crystal & case & functional & result \\
\hline
ε-TaN(10$\bar{1}$1), N-terminated, with one N at 2.4 Å depth replaced by S & - & rev-vdW-DF2 & height of S above the clean surface's top atoms -2.32 Å; displacement of S from the lattice site 0.10 Å; distance from S to the nearest Ta 2.24 Å; Bader charge of S -1.17 e; largest displacement of a host atom 0.27 Å \\
atomic S on the Al-terminated γ-TiAl(110) surface & indices of the four-atom cell, 1.5 S atoms/nm², most stable site & rev-vdW-DF2 & height of S above the clean surface's top atoms 0.83 Å; distance from S to the nearest Al 2.35 Å; distance from S to the nearest Ti 2.53 Å; Bader charge of S -1.47 e \\
S substituted for one Ti atom 4.2 Å below the TiN(100) surface & - & rev-vdW-DF2 & height of S above the clean surface's top atoms -3.60 Å; displacement of S from the lattice site 0.65 Å; distance from S to the nearest N 2.15 Å; distance from S to the nearest Ti 2.40 Å; Bader charge of S -0.42 e; largest displacement of a host atom 0.69 Å \\